[PBEsol] D024 Pt3Ti (P63/mmc), La-on-Ti substitution (LaTi) (site 2 of 2), 1 in 8: substitution energy = 1.03 eV
[HSE06] C15 Cr2Ti, Mn-on-Cr substitution (MnCr), 1 in 16: substitution energy = 0.41 eV
[r2SCAN+rVV10] Mo2Ti2SeTe7 (P3m1), Bi-on-Te substitution (BiTe) (site 2 of 7), 1 in 21: substitution energy = 1.47 eV
[SOGGA11] Pt7Ti (C2/m), Ta-on-Ti substitution (TaTi), 1 in 4 (remark: doubtful: it includes the strain energy of another functional's geometry): substitution energy = 0.43 eV
[r2SCAN] CoSrO2Br (Cmcm), Te-on-Br substitution (TeBr), 1 in 6: substitution energy = 2.83 eV
[HSE06] purple plague (Al2Au), Ru-on-Au substitution (RuAu), 1 in 8: substitution energy = 0.07 eV
[r2SCAN] NbIrNiZn (I-4m2), Li substituting for Ni, 1 in 8: substitution energy = 0.40 eV
[optPBE-vdW] In5N2PAs2 (Cm), Sb-on-As substitution (SbAs), 1 in 6 (remark: doubtful: it includes the strain energy of another functional's geometry): substitution energy = 0.71 eV